Computed values

Within MACE-MPA-0 (machine-learned potential), hexagonal ReVB$_{4}$ (P$\bar{6}$m2, hexagonal) is found to have a K$_{0}$ of 252 GPa. rhombohedral InAl$_{2}$GaO$_{6}$ (R3, rhombohedral) was studied in DFT-PBEsol, where its c$_{44}$ equals 91.15 GPa, its ω$_{max}$(Γ) of the simulation cell equals 677.9 cm-1, its excess enthalpy over a mechanical mixture of R3 GaAl$_{3}$O$_{6}$ and R3 GaIn$_{3}$O$_{6}$ equals 42.37 meV/atom, its isotropic Poisson ratio (VRH) equals 0.293, its polycrystalline longitudinal sound velocity equals 7.819 km s⁻¹ and its polycrystalline transverse sound velocity equals 4.234 km s⁻¹. Within DFT (r2SCAN), a CsCl-type TlI(110) slab (Pm$\bar{3}$m, cubic) (11.9 Å film) is found to have an electron affinity χ of 3.54 eV. Measurements on TlI (Cmcm) find an electron affinity of 3 eV. monoclinic BiSb$_{3}$Te$_{6}$ (Cm, monoclinic) was studied in PBE+D3(BJ), where its V/N equals 31.3 Å³ per atom.